We ran r²SCAN on CeCuOTe [P21/m] and found that its hole effective density of states (Nv) at 300 K is 2.4e+20 per cm³, its energy offset ΔE to the next same-spin valence band is 0.03 eV and its energy offset to the valence-band maximum of the other spin channel is 0.54 eV. We ran r2SCAN+U on Rb2VO(P2O7) [Pnma] and found that its hole effective density of states (Nv) at 300 K is 5.6e+20 per cm³, its energy offset ΔE to the next same-spin valence band is 0.00 eV and its energy offset to the valence-band maximum of the other spin channel is 1.49 eV. When Cs2CuI2Cl4 [I4/mmm] is calculated with r2SCAN+rVV10, the hole effective density of states (Nv) at 300 K is 1.7e+20 per cm³, the energy offset ΔE to the next same-spin valence band is 0.25 eV and the energy offset to the valence-band maximum of the other spin channel is 0.25 eV. When Ba2Gd(CO3)2F3 [Pbcn] is calculated with r²SCAN, the hole effective density of states (Nv) at 300 K is 1.7e+21 per cm³, the energy offset ΔE to the next same-spin valence band is 0.00 eV and the energy offset to the valence-band maximum of the other spin channel is 0.07 eV. When Rb3U2O5F2 [Cmcm] is calculated with r2SCAN+U, the hole effective density of states (Nv) at 300 K is 4.8e+20 per cm³, the energy offset ΔE to the next same-spin valence band is 0.00 eV and the energy offset to the valence-band maximum of the other spin channel is 1.33 eV. When CrPSe [P213] is calculated with r²SCAN, the hole effective density of states (Nv) at 300 K is 4.8e+19 per cm³, the energy offset ΔE to the next same-spin valence band is 0.05 eV and the energy offset to the valence-band maximum of the other spin channel is 0.17 eV. We ran r2SCAN+U on Sc2V2O7 [Fd-3m] and found that its hole effective density of states (Nv) at 300 K is 4.7e+20 per cm³, its energy offset ΔE to the next same-spin valence band is 0.00 eV and its energy offset to the valence-band maximum of the other spin channel is 1.11 eV. We ran r²SCAN on Cu9V4O18Cl2 [P-1] and found that its hole effective density of states (Nv) at 300 K is 2.8e+20 per cm³, its energy offset ΔE to the next same-spin valence band is 0.22 eV and its energy offset to the valence-band maximum of the other spin channel is 0.25 eV.